First-principles data

NiW2O6 [P42/mnm] was studied in r²SCAN+U, where its E$_{form}$ equals -2.0 eV/atom.
Within r2SCAN, Ga1 Ge1 O6 Ru1 [No. 102] is found to have an E$_{form}$ of -1.6 eV/atom.
Ni2SnO5 [C2/c] was studied in r²SCAN+U+rVV10, where its E$_{form}$ equals -1.3 eV/atom.
Within r2SCAN, SrGa2GeN4 [P21] is found to have an E$_{form}$ of -0.6 eV/atom.
Within r²SCAN+U, Mg1 Mn1 O4 Sc1 [No. 91] is found to have an E$_{form}$ of -3.0 eV/atom.
Within r²SCAN+rVV10, Bi2ZrO5 [P1] is found to have an E$_{form}$ of -2.2 eV/atom.
Within r2SCAN, Ir1 La1 O5 Y1 [No. 12] is found to have an E$_{form}$ of -2.7 eV/atom.
Within r²SCAN+rVV10, Bi1 Co1 Si2 [No. 71] is found to have an E$_{form}$ of 0.3 eV/atom.
Within r2SCAN, La1 Nb8 O14 [No. 55] is found to have an E$_{form}$ of -2.8 eV/atom.
Mg1 Ni1 O3 [No. 148] was studied in r2SCAN, where its E$_{form}$ equals -1.7 eV/atom.
Within r²SCAN+rVV10, As5 Mo1 Ti2 [No. 8] is found to have an E$_{form}$ of -0.6 eV/atom.
Ga2 Li1 Mn1 Ni4 [No. 47] was studied in r2SCAN, where its E$_{form}$ equals -0.3 eV/atom.
Mn2 Si1 Te4 [No. 115] was studied in r²SCAN+rVV10, where its E$_{form}$ equals -0.3 eV/atom.
Within r2SCAN, δ-Ga$_{2}$O$_{3}$ (ISPIN = 1) is found to have an E$_{form}$ of -2.1 eV/atom. When Ga2O3 (C2/m) is measured, the formation enthalpy is -1083.5 kJ/mol, or -2.2459 eV/atom (298 K).
Within r2SCAN, ZrAu2Al2 [I4/mmm] is found to have an E$_{form}$ of -0.4 eV/atom.
RhC2O5 [Pbam] was studied in r²SCAN+rVV10, where its E$_{form}$ equals -1.1 eV/atom.
Within r2SCAN, Ir3 Si4 W1 [No. 6] is found to have an E$_{form}$ of -0.5 eV/atom.
Within r²SCAN+U, CuMnGaO3 [P3m1] is found to have an E$_{form}$ of -1.7 eV/atom.
Ga2 Ge1 Mg1 N4 [No. 62] was studied in r2SCAN, where its E$_{form}$ equals -0.7 eV/atom.
Within r²SCAN+rVV10, S1 Se2 Zr1 [No. 62] is found to have an E$_{form}$ of -1.3 eV/atom.
Bi2 S5 Si1 [No. 14] was studied in r²SCAN+rVV10, where its E$_{form}$ equals -0.5 eV/atom.
CoV2N3 [R-3m] was studied in PBEsol, where its E$_{form}$ equals -0.8 eV/atom.
Within r2SCAN, Al1 Nb3 O6 [No. 1] is found to have an E$_{form}$ of -2.7 eV/atom.
Ni1 O4 Sr3 [No. 47] was studied in r²SCAN+U, where its E$_{form}$ equals -2.6 eV/atom.
Within r²SCAN+U, Ir1 Ni3 O5 [No. 2] is found to have an E$_{form}$ of -1.0 eV/atom.
Within r2SCAN, Au1 Hf1 In1 O5 [No. 19] is found to have an E$_{form}$ of -2.0 eV/atom.
Bi4 O6 S4 [No. 2] was studied in r²SCAN+rVV10, where its E$_{form}$ equals -1.1 eV/atom.
ZnSn2SiO5 [P212121] was studied in r²SCAN+rVV10, where its E$_{form}$ equals -2.0 eV/atom.
Ir1 Se2 [No. 164] was studied in r²SCAN+rVV10, where its E$_{form}$ equals -0.3 eV/atom.
MgTi3O4 [Pnma] was studied in r²SCAN+U, where its E$_{form}$ equals -2.7 eV/atom.
Ag1 Nb1 O5 Ti1 [No. 2] was studied in r2SCAN, where its E$_{form}$ equals -2.5 eV/atom.
Au2 Ga2 O4 Si1 [No. 164] was studied in r2SCAN, where its E$_{form}$ equals -1.5 eV/atom.